| compound | symmetry | case | method | remark | result |
|---|---|---|---|---|---|
| fourth transition state in the aqueous cleavage of the Si-N bond of SiH(NH2)2-NHSiH3 (a cluster model of hydrogen-rich nitride or polysilazane) by HF2⁻ | - | 3 further explicit waters, etchant at 1 mol/L, associative path; at this point: Si-N breaks | B3LYP-D4/C-PCM | - | interatomic distance r(Si-N) for the bond to the departing group 2.584 Å; imaginary-mode frequency νi (magnitude) 108 1/cm |
| diamond cubic Si | Fd-3m | As on Si's site next to Zn on Si's site, in its lowest form at each charge | DD-r2SCAN | - | V_rel (q = -1, EF = VBM) 3.3 Å^3; relaxation volume (charge state -1, electron reservoir at the CBM) 6.0 Å^3; strain derivative of the defect formation energy, dE_f/dε, for biaxial tension in the (001) plane, q = -1, EF at the VBM -26 meV/%; lowest slope of formation energy vs. tensile strain among defect orientations, uniaxial stress along [110], charge -1, Fermi level at the valence band maximum -13 meV/%; upper limit over orientations of the formation energy vs. tensile strain slope, uniaxial stress along [110], charge -1, Fermi energy at the valence band edge -11 meV/% |
| aqueous cleavage of the Si-N bond of Si(NH2)3-NHSiH3 (a cluster model of silicon nitride) by H2O2 (keeping its O-O bond) | - | associative alternative to the lowest reaction path identified, at 1 M etchant with 3 more explicit waters | PBE0-D3(BJ)/SMD//B3LYP-D4 | this method missed its lab check; ωB97M-V's Si-N barriers are far below those from measured etch rates | activation free energy at 25 °C (largest rise from the reactants or any earlier minimum) 51.7 kJ/mol |
| interstitial oxygen in amorphous gallium zinc oxide (Ga:Zn = 1:2) | - | at a site where it rests at charge 0 as a peroxide ion, with O bonded to Zn at 1.97 Å, Zn at 2.04 Å, Zn at 2.20 Å, and O bonded to Zn at 2.01 Å, Ga at 2.20 Å, Zn at 2.50 Å, Fermi level at the conduction band minimum, against ½O2 | DD-PBE0 | a learned potential made the glass; not checked against measurements, and a related check on crystals missed; one site in one model; includes a lasting rearrangement of the glass | E_f (q = -2) -2.42 eV |